Computed values

Formula	Method	Remark	ΔG of adsorption at 200 °C and a pressure of 10 Pa, harmonic adsorbate model [eV]	ΔG of adsorption at 300 °C and a pressure of 10 Pa, harmonic adsorbate model [eV]	ΔG of adsorption at 400 °C and a pressure of 10 Pa, harmonic adsorbate model [eV]
SiI3N(CH3)2* on tetragonal MoSi2(110) (Mo/Si termination)	r2SCAN+rVV10//rev-vdW-DF2	the same calculation in rev-vdW-DF2 missed its lab check on binding energies	-1.31	-1.03	-0.74
CH3NCH2 adsorbed on Al-terminated Al3Ta(110)	RPBE//rev-vdW-DF2	the same calculation in rev-vdW-DF2 missed its lab check on binding energies	0.70	0.98	1.25
ScCp2Cl adsorbed on Sc/Si-terminated ScSi(010) (axes c < a < b)	r2SCAN+rVV10//rev-vdW-DF2	the same calculation in rev-vdW-DF2 missed its lab check on binding energies	-1.15	-0.86	-0.57
Ru(10-11) with adsorbed BH2OC(CH3)(CHC(CH3)(O))	RPBE//rev-vdW-DF2	the same calculation in rev-vdW-DF2 missed its lab check on binding energies; some starts fell apart, so it may be short-lived	0.48	0.78	1.08
Al(EtCp)(CH3)2 adsorbed on Al-terminated RuAl(100)	rev-vdW-DF2	this method missed its lab check on binding energies	-0.28	0.05	0.36
CH3CH(CH3)NCH2 on Al/Co-terminated CoAl(110)	r2SCAN+rVV10//rev-vdW-DF2	the same calculation in rev-vdW-DF2 missed its lab check on binding energies; the slab's lower magnetic state isn't used	-1.08	-0.79	-0.50
Mo(111) with adsorbed cyclo-C(CHCH2)CHCHCHCHCH	RPBE//rev-vdW-DF2	the same calculation in rev-vdW-DF2 missed its lab check on binding energies	0.23	0.54	0.84
CpH(ads) on Ir(111)	r2SCAN+rVV10//rev-vdW-DF2	the same calculation in rev-vdW-DF2 missed its lab check on binding energies	-1.43	-1.14	-0.85
SiCl3I adsorbed on Si-terminated TaSi2(10-12)	optB88-vdW//rev-vdW-DF2	the same calculation in rev-vdW-DF2 missed its lab check on binding energies	0.68	0.93	1.18
CH3NCH2 adsorbed on the Al-terminated Al3Ti(110) surface	optB88-vdW//rev-vdW-DF2	the same calculation in rev-vdW-DF2 missed its lab check on binding energies	-0.06	0.22	0.50
SiHF3–TiSi2(131) adsorption system (Strukturbericht C54 substrate, Si/Ti termination, Miller indices in the a < b < c setting)	RPBE//rev-vdW-DF2	the same calculation in rev-vdW-DF2 missed its lab check on binding energies; some starts fell apart, so it may be short-lived	0.76	1.01	1.25
AlH2(EtCp) adsorbed on Al/Ir-terminated IrAl(110)	r2SCAN+rVV10//rev-vdW-DF2	the same calculation in rev-vdW-DF2 missed its lab check on binding energies; a bond is so stretched that an adsorbate may be little more than its pieces; a pose with a barely broken bond is lower; some starts fell apart, so it may be short-lived	-2.44	-2.15	-1.87
cyclic surface species cyclo[CH(SiI3)CHCHCHCH] on the mixed nickel/silicon-terminated NiSi(111) face	r2SCAN+rVV10//rev-vdW-DF2	the same calculation in rev-vdW-DF2 missed its lab check on binding energies	-0.79	-0.45	-0.12
AlF2I on Al/Ni-terminated NiAl(110)	RPBE//rev-vdW-DF2	the same calculation in rev-vdW-DF2 missed its lab check on binding energies; a bond is so stretched that an adsorbate may be little more than its pieces	0.22	0.48	0.74
WF3/t-WSi2(112) (Si-terminated)	rev-vdW-DF2	this method missed its lab check on binding energies; some starts fell apart, so it may be short-lived	-2.58	-2.28	-2.00
SiBr3CH3 adsorbed on Si-terminated NbSi2(10-12)	optB88-vdW//rev-vdW-DF2	the same calculation in rev-vdW-DF2 missed its lab check on binding energies	0.74	0.99	1.25
Si3H8 adsorbed on Si-terminated ZrSi2(021) (axes c < a < b)	rev-vdW-DF2	this method missed its lab check on binding energies; a pose with a barely broken bond is lower; some starts fell apart, so it may be short-lived	0.55	0.82	1.10
HCHO adsorbed on Rh(111)	r2SCAN+rVV10//rev-vdW-DF2	the same calculation in rev-vdW-DF2 missed its lab check on binding energies; the slab's lower magnetic state isn't used	-0.09	0.17	0.43
Si3H8 adsorbed on the Si-terminated Mo3Si(110) surface	optB88-vdW//rev-vdW-DF2	the same calculation in rev-vdW-DF2 missed its lab check on binding energies	-0.50	-0.20	0.11
CH3NH2/ε-TaN(10-11) (N-terminated surface)	r2SCAN+rVV10//rev-vdW-DF2	the same calculation in rev-vdW-DF2 missed its lab check on binding energies	-0.79	-0.55	-0.31
CH3I adsorbed on Al-terminated γ-TiAl(110)	r2SCAN+rVV10//rev-vdW-DF2	the same calculation in rev-vdW-DF2 missed its lab check on binding energies; the slab's lower magnetic state isn't used	0.64	0.86	1.07
W(CH3)6(ads) on W(110)	rev-vdW-DF2	this method missed its lab check on binding energies	0.36	0.61	0.86
H2O adsorbed on Ru/Si-terminated CsCl-type RuSi(110)	optB88-vdW//rev-vdW-DF2	the same calculation in rev-vdW-DF2 missed its lab check on binding energies	0.62	0.82	1.02
AlH2I on Al/Sc-terminated Al3Sc(111)	RPBE//rev-vdW-DF2	the same calculation in rev-vdW-DF2 missed its lab check on binding energies; some starts fell apart, so it may be short-lived	0.09	0.34	0.59